crystal	symmetry	case	theory	distance from Ga to its nearest atom (in the bulk) [Å]	Löwdin charge of Ga (in the bulk) [e]
Ta	Im-3m, No. 229	gallium replacing tantalum at the pure screw (1/2)⟨111⟩ dislocation, b = 1/2⟨111⟩, ξ ∥ ⟨111⟩, defect repeated periodically every 8.5 Å along the line	PBEsol	2.84	-0.78